Simulation summary

Q: What does RPBE give for CoNi₃Si₈ [Cmmm]?
A: The density of states within about 0.4 eV of the Fermi energy is 0.225 states/eV per atom.

Task: estimate the PBE result for ZrTiV4Si12 [P2].
Answer: density of states within about 0.4 eV of the Fermi energy 0.367 states/eV per atom

Task: estimate the PBEsol result for Zr₄GeAs₇ [Pm].
Answer: density of states within about 0.4 eV of the Fermi energy 0.231 states/eV per atom

Task: estimate the rev-vdW-DF2 result for NbMo [R-3m].
Answer: density of states within about 0.4 eV of the Fermi energy 0.651 states/eV per atom

Q: What does LDA give for Pt4GeSi [C2/m]?
A: The density of states within about 0.4 eV of the Fermi energy is 0.358 states/eV per atom.

Task: estimate the revPBE result for chromium ditelluride [Pa-3] (no spin) (remark: doubtful).
Answer: density of states within about 0.4 eV of the Fermi energy 1.738 states/eV per atom

Task: estimate the PBEsol result for W3VGeSi7 [Cm].
Answer: density of states within about 0.4 eV of the Fermi energy 0.251 states/eV per atom

Q: What does PBE give for Fe₇Sn₄ [P-6m2]?
A: The density of states within about 0.4 eV of the Fermi energy is 0.880 states/eV per atom, the spin polarization near EF is -48.74 % and the maximum spin magnetic moment on a single atom is 2.517 Bohr magnetons.

Q: What does WC give for Ta₅Pt₃Si₈ [Pm]?
A: The density of states within about 0.4 eV of the Fermi energy is 0.394 states/eV per atom.

Task: estimate the LDA result for TaWReAsP₂ [Cm].
Answer: density of states within about 0.4 eV of the Fermi energy 0.499 states/eV per atom

Task: estimate the PBEsol result for Nb₇Co₆ mu phase (+0.5% uniaxial strain along [0001]).
Answer: density of states within about 0.4 eV of the Fermi energy 1.074 states/eV per atom, strain-induced change in total energy 0.302 meV atom⁻¹ and tension-positive uniaxial stress 1.458 GPa

Task: estimate the LDA result for Ti₃Ta₂Nb₃C₄ [P3m1].
Answer: density of states within about 0.4 eV of the Fermi energy 0.716 states/eV per atom

Task: estimate the RPBE result for trirutile-type lithium hexafluoromolybdate(IV) (remark: doubtful).
Answer: density of states within about 0.4 eV of the Fermi energy 0.395 states/eV per atom and spin polarization near EF 100 %

Q: What does revPBE give for ordered Ta₀.₅Nb₀.₅Si₂ [P2]?
A: The density of states within about 0.4 eV of the Fermi energy is 0.304 states/eV per atom.

Task: estimate the PBEsol result for Ta₄Nb₃C₇ [R3m] (-1% biaxial strain in the (0001) plane).
Answer: density of states within about 0.4 eV of the Fermi energy 0.324 states/eV per atom, strain-induced change in total energy 4.551 meV atom⁻¹ and ⟨σ∥⟩ (tension positive) -6.638 GPa

Q: What does PBE give for Hf₃NbO₈ [Amm2] (remark: doubtful)?
A: The density of states within about 0.4 eV of the Fermi energy is 0.304 states/eV per atom.

Task: estimate the PBEsol result for HfTiV₂O₈ [Pm] (-3% biaxial strain in the (001) plane, other dimensions held).
Answer: density of states within about 0.4 eV of the Fermi energy 0.222 states/eV per atom, spin polarization near EF 80.85 % and maximum spin magnetic moment on a single atom 1.025 Bohr magnetons

Task: estimate the PBE result for Mo₁₂Pt₂AgAl [P2/m] (-1% biaxial strain in the (010) plane).
Answer: density of states within about 0.4 eV of the Fermi energy 0.821 states/eV per atom, strain-induced change in total energy 5.196 meV atom⁻¹ and ⟨σ∥⟩ (tension positive) -5.228 GPa

Q: What does LDA give for HfTiNbN₃ [P3m1]?
A: The density of states within about 0.4 eV of the Fermi energy is 0.409 states/eV per atom.

Task: estimate the PBE result for In4Al2N3Sb3 [Cm].
Answer: density of states within about 0.4 eV of the Fermi energy 0.219 states/eV per atom

Task: estimate the r2SCAN result for Pd₅Al₃ [Pbam] (+3% biaxial strain in the (010) plane).
Answer: density of states within about 0.4 eV of the Fermi energy 0.341 states/eV per atom

Task: estimate the PBEsol result for FeNi3S8 [R-3].
Answer: density of states within about 0.4 eV of the Fermi energy 0.687 states/eV per atom

Task: estimate the r2SCAN result for ordered W₀.₆Mo₀.₄Si₂ [Fmmm].
Answer: density of states within about 0.4 eV of the Fermi energy 0.096 states/eV per atom

Task: estimate the r2SCAN+D3(BJ) result for Sn4S7Te [P3m1] (+1.5% biaxial strain in the (0001) plane).
Answer: density of states within about 0.4 eV of the Fermi energy 0.117 states/eV per atom, strain-induced change in total energy 4.719 meV atom⁻¹ and ⟨σ∥⟩ (tension positive) 2.079 GPa